Simulation summary

Within DD-PBE0 on HSE06 geometries, a complex of an O interstitial and a Si atom occupying a Ga lattice site in InGaZnO₄ (space group P2/m, #10) (row-ordered Ga/Zn, q = 0, S = 1/2, approximately C1 symmetry) (remark: this charge is never the stable one) is found to have a total net spin on gallium atoms of 0.00 electrons, a total net spin on indium atoms of 0.00 electrons, a total net spin on oxygen atoms of 1.01 electrons, a total net spin on silicon atoms of -0.01 electrons and a total net spin on zinc atoms of 0.01 electrons. A Cl atom (bonded to Al; one of 3 alike) of intact adsorbed AlCl3 on (101)-oriented α-cristobalite SiO₂ with 4.9 × 10¹⁴ surface F atoms/cm² (surface coverage 0.61 nm⁻²) was studied in PBEsol ΔSCF on r2SCAN+rVV10 geometries (remark: its lab check passed, but had no case like this), where its Cl 2p3/2 XPS peak position on a binding-energy scale zeroed at the adsorbate-free surface's vacuum level and calibrated with one measured line equals 205.12 eV.